Within r²SCAN, ScRhCuSi (No. 216) (on the lattice of ScRhCuAl) is found to have an average nearest-neighbor distance ⟨dNN⟩ of 2.683 Å and a mean distance between the silicon site and the 8 closest atoms of 2.683 Å.
Within r²SCAN, Cs5F4Cl (No. 12) (+3.38% shear strain between [100] and [010]) is found to have an average nearest-neighbor distance ⟨dNN⟩ of 2.991 Å, a shortest F nearest-neighbour distance of 2.908 Å and a distance from fluorine to the furthest atom in its first coordination sphere of 3.346 Å.
Within r²SCAN, AgF3 (silver(III) fluoride) (No. 182) (on the lattice of CuF3) is found to have an average nearest-neighbor distance ⟨dNN⟩ of 1.970 Å and a mean distance between the silver site and the 6 closest atoms of 1.970 Å.
Mg3ZnGe2O8 (No. 166) (on the lattice of Mg3ZnSi2O8) was studied in r²SCAN, where its average nearest-neighbor distance ⟨dNN⟩ equals 1.829 Å and its mean distance between the germanium site and the 4 closest atoms equals 1.753 Å.
Within r²SCAN, YAuGa (No. 186) (on the lattice of YAuSi) is found to have an average nearest-neighbor distance ⟨dNN⟩ of 2.669 Å and a mean distance between the gallium site and the 3 closest atoms of 2.498 Å.
B3NP2 (No. 44) (+3% uniaxial strain along [010], other dimensions held) was studied in r²SCAN, where its average nearest-neighbor distance ⟨dNN⟩ equals 1.738 Å, its shortest B nearest-neighbour distance equals 1.609 Å and its distance from boron to the furthest atom in its first coordination sphere equals 1.747 Å.
Within r²SCAN, LiO8 (No. 5) (-2.4% biaxial strain in the (001) plane) (remark: doubtful) is found to have an average nearest-neighbor distance ⟨dNN⟩ of 1.318 Å, a shortest O nearest-neighbour distance of 1.206 Å and a distance from oxygen to the furthest atom in its first coordination sphere of 1.232 Å.
Within r²SCAN, 1T-palladium ditelluride (+2% uniaxial strain along [11-20], other dimensions held) is found to have an average nearest-neighbor distance ⟨dNN⟩ of 2.729 Å, a shortest Te nearest-neighbour distance of 2.729 Å and a distance from tellurium to the furthest atom in its first coordination sphere of 2.731 Å.
Within GGA-PBEsol, CoIn4 (No. 68) (on the lattice of CoSn4) is found to have an average nearest-neighbor distance ⟨dNN⟩ of 2.634 Å and a mean distance between the indium site and the 9 closest atoms of 3.022 Å.
Ba2Pd (No. 139) (on the lattice of Sr2Pd) was studied in r²SCAN, where its average nearest-neighbor distance ⟨dNN⟩ equals 3.234 Å and its mean distance between the barium site and the 9 closest atoms equals 3.528 Å.
Within r²SCAN, CdPbSSe (No. 156) (on the lattice of CdHgSSe) is found to have an average nearest-neighbor distance ⟨dNN⟩ of 2.602 Å and a mean distance between the lead site and the 4 closest atoms of 2.767 Å.
YMo2B6 (No. 191) (on the lattice of YNb2B6) was studied in r²SCAN, where its average nearest-neighbor distance ⟨dNN⟩ equals 1.997 Å and its mean distance between the molybdenum site and the 12 closest atoms equals 2.506 Å.
Within r²SCAN, Zn2Cu (No. 129) (-3.6% biaxial strain in the (001) plane, other dimensions held) is found to have an average nearest-neighbor distance ⟨dNN⟩ of 2.507 Å, a shortest Cu nearest-neighbour distance of 2.444 Å and a distance from copper to the furthest atom in its first coordination sphere of 2.708 Å.
BaSr7Ge16 (No. 6) (on the lattice of BaSr7Si16) was studied in GGA-PBEsol, where its average nearest-neighbor distance ⟨dNN⟩ equals 2.755 Å and its mean distance between the germanium site and the 3 closest atoms equals 2.557 Å.
Within r²SCAN, rock-salt titanium(IV) carbide (No. 225) (+2% uniaxial strain along [111], other dimensions held) is found to have an average nearest-neighbor distance ⟨dNN⟩ of 2.178 Å, a shortest C nearest-neighbour distance of 2.178 Å and a distance from carbon to the furthest atom in its first coordination sphere of 2.178 Å.
TiSn2Se6 (C2/m) (on the lattice of HfSn2Se6) was studied in r2SCAN+D3(BJ), where its average nearest-neighbor distance ⟨dNN⟩ equals 2.649 Å and its mean distance between the titanium site and the 6 closest atoms equals 2.609 Å.
Within r²SCAN, La3CAs (No. 221) (on the lattice of La3CSb) is found to have an average nearest-neighbor distance ⟨dNN⟩ of 2.809 Å and a mean distance between the arsenic site and the 12 closest atoms of 3.668 Å.
Ti2ZnAl3 (No. 194) (on the lattice of Sc2ZnAl3) was studied in r²SCAN, where its average nearest-neighbor distance ⟨dNN⟩ equals 2.754 Å and its mean distance between the titanium site and the 16 closest atoms equals 3.142 Å.
FrKBr2 (R-3m) (on the lattice of FrKI2) was studied in HSE, where its average nearest-neighbor distance ⟨dNN⟩ equals 3.719 Å and its mean distance between the bromine site and the 6 closest atoms equals 3.778 Å.
Within r²SCAN, MoSnS4 (I-4) (on the lattice of HfSnS4) is found to have an average nearest-neighbor distance ⟨dNN⟩ of 2.278 Å and a mean distance between the molybdenum site and the 4 closest atoms of 2.207 Å.
Within r²SCAN, Cu3Ni (No. 139) (on the lattice of Cu3Al) is found to have an average nearest-neighbor distance ⟨dNN⟩ of 2.558 Å and a mean distance between the nickel site and the 12 closest atoms of 2.574 Å.
Within r²SCAN, CdBeSSe (No. 31) (+2.4% biaxial strain in the (001) plane, other dimensions held) is found to have an average nearest-neighbor distance ⟨dNN⟩ of 2.268 Å, a shortest Be nearest-neighbour distance of 2.105 Å and a distance from beryllium to the furthest atom in its first coordination sphere of 2.367 Å.
Within HSE, Al2GaB2P5 (No. 8) (+4.5% uniaxial strain along [010], other dimensions held) is found to have an average nearest-neighbor distance ⟨dNN⟩ of 2.132 Å, a shortest Ga nearest-neighbour distance of 2.339 Å and a distance from gallium to the furthest atom in its first coordination sphere of 2.365 Å.
Within r²SCAN, TaNb2C2 (Immm) (on the lattice of ZrNb2C2) is found to have an average nearest-neighbor distance ⟨dNN⟩ of 2.216 Å and a mean distance between the tantalum site and the 4 closest atoms of 2.283 Å.
Within r²SCAN, CaYIrRh3 (No. 160) (+1.2% shear strain between [0001] and [1-100]) is found to have an average nearest-neighbor distance ⟨dNN⟩ of 2.792 Å, a shortest Ir nearest-neighbour distance of 2.633 Å and a distance from iridium to the furthest atom in its first coordination sphere of 2.656 Å.
Within HSE, MgBi4O8 (No. 2) (+2% biaxial strain in the (001) plane, other dimensions held) is found to have an average nearest-neighbor distance ⟨dNN⟩ of 2.149 Å, a shortest O nearest-neighbour distance of 2.085 Å and a distance from oxygen to the furthest atom in its first coordination sphere of 2.412 Å.
Within r²SCAN, InAl4P4As (R3m) (+2% uniaxial strain along [1-100], other dimensions held) is found to have an average nearest-neighbor distance ⟨dNN⟩ of 2.405 Å, a shortest In nearest-neighbour distance of 2.502 Å and a distance from indium to the furthest atom in its first coordination sphere of 2.566 Å.
MoAl3 (No. 194) (on the lattice of TiAl3) was studied in r²SCAN, where its average nearest-neighbor distance ⟨dNN⟩ equals 2.765 Å and its mean distance between the molybdenum site and the 12 closest atoms equals 2.806 Å.
Within r²SCAN, Pb3Mg2S5 (No. 166) (on the lattice of Pb3Cd2S5) is found to have an average nearest-neighbor distance ⟨dNN⟩ of 2.830 Å and a mean distance between the magnesium site and the 6 closest atoms of 2.732 Å.
Within GGA-PBEsol, CaPt3Ga4 (No. 123) (on the lattice of SrPt3Ga4) is found to have an average nearest-neighbor distance ⟨dNN⟩ of 2.627 Å and a mean distance between the calcium site and the 16 closest atoms of 3.357 Å.
MgCoGa (No. 107) (on the lattice of MgRuGa) was studied in GGA-PBEsol, where its average nearest-neighbor distance ⟨dNN⟩ equals 2.538 Å and its mean distance between the cobalt site and the 4 closest atoms equals 2.467 Å.
In5P2As2Sb (No. 8) (+1.6% uniaxial strain along [100], other dimensions held) was studied in r²SCAN, where its average nearest-neighbor distance ⟨dNN⟩ equals 2.619 Å, its shortest P nearest-neighbour distance equals 2.580 Å and its distance from phosphorus to the furthest atom in its first coordination sphere equals 2.604 Å.